Simulation summary

Q: What does r²SCAN+D3(BJ) give for monoclinic ordered Sr2.5Ca0.5Ga2As4 (space group No. 5)?
A: The conduction-band effective mass is 0.34 m_0.

Task: estimate the GGA-PBEsol result for monoclinic Au2Li2O4PbSn (space group No. 5).
Answer: conduction-band effective mass 0.38 m_0

Task: estimate the r²SCAN result for Rb4KAgTe2H2 (space group I4/mmm).
Answer: conduction-band effective mass 0.37 m_0

Q: What does GGA-PBEsol give for Ba2HfPtO6 (space group Fm-3m) (remark: doubtful)?
A: The conduction-band effective mass is 0.46 m_0.

Q: What does vdW-DF-cx give for rhombohedral ordered AlAs0.5Sb0.5 (space group No. 160)?
A: The conduction-band effective mass is 0.11 m_0.

Q: What does mBJ give for YInCu2O4 (space group R-3m) (1 + 1 superlattice)?
A: The conduction-band effective mass is 0.60 m_0.

Q: What does LAK give for rhombohedral CsLaSe2 (space group No. 166)?
A: The conduction-band effective mass is 0.56 m_0.

Q: What does DFT-LDA give for orthorhombic Al6AsP5 (space group No. 21)?
A: The conduction-band effective mass is 0.31 m_0.

Task: estimate the WC result for AgVF6 (space group C2/m) (remark: doubtful).
Answer: conduction-band effective mass 2.90 m_0

Q: What does r²SCAN+D3(BJ) give for tetragonal CdGeK2Se4 (space group No. 121)?
A: The conduction-band effective mass is 0.46 m_0.

Q: What does PBEsol+D3(BJ) give for MgZnCd2Te2Se2 (space group Cm)?
A: The conduction-band effective mass is 0.09 m_0.

Task: estimate the MGGAC result for orthorhombic ordered KCl0.2I0.8 (space group No. 71).
Answer: conduction-band effective mass 0.40 m_0

Q: What does DFT-LDA give for tetragonal Mg2N2OSSc2 (space group No. 139)?
A: The conduction-band effective mass is 0.25 m_0.

Task: estimate the HISS result for trigonal Br6Cs2Pu (space group No. 164) (remark: doubtful).
Answer: conduction-band effective mass 3.15 m_0

Q: What does MS2 give for BaPtSe6 (space group P-1) (remark: doubtful)?
A: The conduction-band effective mass is 0.50 m_0.

Task: estimate the r²SCAN result for monoclinic HfLa2O7Zr (space group No. 8).
Answer: conduction-band effective mass 0.54 m_0

Task: estimate the PBEsol+U result for Ca4ZnSe5 (space group I-4m2).
Answer: conduction-band effective mass 0.28 m_0

Task: estimate the rMGGAC result for tetragonal ordered KMg0.5Cd0.5Bi (space group No. 115).
Answer: conduction-band effective mass 0.12 m_0

Task: estimate the r²SCAN result for tetragonal O4SiTi (space group No. 109).
Answer: conduction-band effective mass 2.23 m_0

Task: estimate the GGA-PBEsol result for tetragonal O8ScV2Y (space group No. 82).
Answer: conduction-band effective mass 2.08 m_0

Task: estimate the GGA-PBEsol result for Cu2TiS3 (space group C2/m) (remark: doubtful: the gap is so narrow that the bands may be inverted).
Answer: conduction-band effective mass 1.50 m_0

Q: What does WC give for cubic Be4O3Se (space group No. 215)?
A: The conduction-band effective mass is 0.43 m_0.

Q: What does r²SCAN give for orthorhombic As2Mg (space group No. 33)?
A: The conduction-band effective mass is 0.47 m_0.

Task: estimate the HSE06+D3(BJ) result for Cu3AuF8 (space group C2/m) (remark: not the ground state; doubtful).
Answer: conduction-band effective mass 3.07 m_0

Task: estimate the r²SCAN+D3(BJ) result for monoclinic ordered CuGa2AsSe1.5S0.5 (space group No. 5).
Answer: conduction-band effective mass 0.07 m_0

Task: estimate the WC result for orthorhombic Al3As2BP2 (space group No. 25).
Answer: conduction-band effective mass 0.35 m_0

Q: What does TASK give for tetragonal AsCl5Cs2 (space group No. 107) (remark: doubtful)?
A: The conduction-band effective mass is 2.85 m_0.

Q: What does r²SCAN+D3(BJ) give for triclinic CdLiNaS2Se2Si (space group No. 1)?
A: The conduction-band effective mass is 0.25 m_0.

Task: estimate the BEEF-vdW result for Cs2SrCaH6 (space group Fm-3m).
Answer: conduction-band effective mass 0.50 m_0

Q: What does HISS+SOC give for monoclinic ILaN2Th (space group No. 11) (remark: doubtful)?
A: The conduction-band effective mass is 0.38 m_0.

Q: What does r²SCAN+D3(BJ) give for AlGa3GeSb2Te (space group Cm)?
A: The conduction-band effective mass is 0.13 m_0.

Task: estimate the r²SCAN result for Al6P2As3Sb (space group P-4m2) (remark: doubtful).
Answer: conduction-band effective mass 0.36 m_0